Calculated properties

Formula, Symmetry, Case, Theory, E_f [eV]
In4As3P, P-43m, "neutral As vacancy, As-rich", r2SCAN+rVV10, 2.84
NbSbSi, P4/nmm, "neutral V_{Sb} defect, under antimony-rich conditions", DFT-r2SCAN, 2.73
marcasite iron ditelluride, Pnnm, "neutral V_{Fe} defect, under iron-rich conditions", DFT-r2SCAN, 1.00
GeHf3O8, P-43m, "neutral V_{Hf} defect, under hafnium-rich conditions", DFT-r2SCAN, 16.29
TiB (titanium monoboride), Pnma, "neutral V_{Ti} defect, under titanium-rich conditions", DFT-r2SCAN, 5.08
ordered InSb0.125As0.875, F-43m, "neutral V_{As} defect, 24g site at (0.5, 0.25, 0.25), under As-rich conditions", r2SCAN+rVV10, 2.74
LaPd2Si2, I4/mmm, "neutral V_{Si} defect, under silicon-rich conditions", DFT-r2SCAN, 2.16
Al2Ca3Ge2, Immm, "neutral V_{Ca} defect, Wyckoff 4j, x = 0.5, y = 0, z = 0.19, calcium-rich growth", DFT-r2SCAN, 2.31
S3Sc3Se, I4_132, "neutral V_{S} defect, under sulfur-rich conditions", DFT-r2SCAN, 4.61
Ga9Pt2Y3, Immm, "neutral V_{Y} defect, Wyckoff 4i, x = 0, y = 0, z = 0.32, yttrium-rich growth", DFT-r2SCAN, 3.21
C2H10Ce2F10N2, C2/c, "neutral V_{F} defect, 8f site at (0.18, 0.18, 1.0), F-rich conditions", r2SCAN+rVV10, 2.37
Gd3GaO6, Cmc21, "neutral O vacancy, site 4a at 0 0.46 0.71, O-rich", DFT-r2SCAN, 5.01